ordered BaSi0.5Ge0.5Te3 (P-1, triclinic) (ordered P-1 structure with 100% unlike-atom pairs) was studied in DFT-HSE06, where its theoretical energy band gap equals 1.45 eV.
Within r2SCAN-L, TiSnSSe3 (Cm, monoclinic) (+2% (100) biaxial strain, out-of-plane dimension fixed) is found to have a theoretical energy band gap of 0.00 eV.
Within GW (G₀W₀@PBE), ordered SnS1.5Se0.5 (P-1, triclinic) is found to have a theoretical energy band gap of 1.83 eV.
AlWTiHf2N5 (Imm2) (+2% uniaxial strain along [010]) was studied in revTPSS, where its theoretical energy band gap equals 0.00 eV.
Pd6CoAl2 (Fmmm, orthorhombic) (-2% (001) biaxial strain) was studied in PBEsol+DMFT, where its theoretical energy band gap equals 0.00 eV.
FeCo4Pt (P6/mmm, hexagonal) was studied in optB88-vdW, where its theoretical energy band gap equals 0.00 eV.
Within HISS, ordered Cd0.8Hg0.2S0.2Te0.8 (R3m, rhombohedral) is found to have a theoretical energy band gap of 1.05 eV.
Within N12-SX, AlVO4 (I41/amd, tetragonal) is found to have a theoretical energy band gap of 4.49 eV.
C2I4O2Pt2 (C2/c, monoclinic) (-2.25% (001) biaxial strain, out-of-plane dimension fixed) was studied in rVV10, where its theoretical energy band gap equals 1.32 eV.
Within DFT-r2SCAN, Ag3AlGa2S6 (P31m, trigonal) (ordered P31m structure with 33% unlike-atom pairs) is found to have a theoretical energy band gap of 1.31 eV.
Nb2Co3Cu (R-3m, rhombohedral) (+2% (10-10) biaxial strain, out-of-plane dimension fixed) was studied in DFT-r2SCAN, where its theoretical energy band gap equals 0.00 eV.
Within DFT-r2SCAN, KNbO3 (Pm-3m, cubic) (+1% strain along [001], no Poisson relaxation) is found to have a theoretical energy band gap of 1.90 eV.